Task: estimate the r2SCAN+rVV10 result for orthorhombic Sc₂₂MnGdTe₁₂Se₂₄ (space group Pmm2, no. 25).
Answer: shear elastic modulus 29 GPa and Young's modulus 73 GPa

Q: What does r2SCAN+D4 give for trigonal Th₂SiTe₂ (space group P-3m1, no. 164)?
A: The volume per atom is 35.3 Å3/atom.

Q: What does PBEsol give for Mo4N3 (space group I4/mmm)?
A: The crystal density is 9.40 g cm⁻³, the ΔE vs. competing phases is 202 meV per atom and the density of states at the Fermi energy is 0.96 per eV per atom.

Q: What does HSE06 give for rhombohedral RaCN₂ (space group R-3m, no. 166)?
A: The theoretical Eg^dir is 4.72 eV.

Task: estimate the r2SCAN result for monoclinic BiAl₈Zn₈As₇S₈ (010) (space group Cm, no. 8).
Answer: γ_surf 0.72 J/m^2

Q: What does r2SCAN+rVV10 give for orthorhombic BeTe (space group Pnnm, no. 58)?
A: The crystal density is 4.84 g cm⁻³ and the E_coh is 3.58 eV atom⁻¹.
When BeTe (F-43m) is measured, the cohesive energy is 661 kJ/mol (heats of formation). When BeTe (zincblende, F-43m) is measured, the density is 5.09 g/cm³ (calculated density).

Q: What does r2SCAN+rVV10 give for the (001) surface of ZrGeTe (space group P4/nmm)?
A: The work function φ is 4.82 eV.

Task: estimate the r2SCAN result for orthorhombic NiNbSi (space group Pnma, no. 62).
Answer: theoretical Eg 0.00 eV

Task: estimate the r2SCAN result for Cu4Si5O12 (space group P-421c).
Answer: magnetic moment per atom 0.00 μ_B/atom

Q: What does r2SCAN+rVV10 give for tetragonal Na₂BH₄Cl (space group I4₁/a, no. 88)?
A: The E_f is -0.83 eV atom⁻¹.

Q: What does HSE06+D3 give for rhombohedral BeS (space group R3m, no. 160)?
A: The theoretical Eg^dir is 5.92 eV, the crystal density is 2.47 g cm⁻³ and the ΔE vs. competing phases is 6 meV per atom.
Experiment gives BeS (cubic, F-43m) a density of 2.36 g/cm³ (298 K).

Task: estimate the r2SCAN result for cubic Ir₂₄Y₈B₅ (space group Pm-3m, no. 221).
Answer: shear elastic modulus 126 GPa and Young's modulus 322 GPa

Task: estimate the r2SCAN+U+rVV10 result for trigonal Co₅Te₃O₁₂ (space group P3, no. 143) (remark: the magnetic order is undecided).
Answer: maximum magnetic moment on an individual atom 2.63 μ_B, magnetization 0.14 T and lowest energy among non-FM spin configurations, referenced to FM -10 meV per magnetic atom

Task: estimate the r2SCAN+rVV10 result for triclinic Bi₃₂ZnCu₂₃EuLa₂₃ (space group P1, no. 1).
Answer: E_f -0.77 eV atom⁻¹

Task: estimate the r2SCAN result for PuBN2 (space group R-3c).
Answer: magnetic moment per atom 1.25 μ_B/atom

Task: estimate the r2SCAN+rVV10 result for tetragonal Zn₂Rh₄CsAs₂ (space group P4/mmm, no. 123).
Answer: crystal density 8.04 g cm⁻³, ΔE vs. competing phases 80 meV per atom, E_coh 4.24 eV atom⁻¹ and density of states at the Fermi energy 0.34 per eV per atom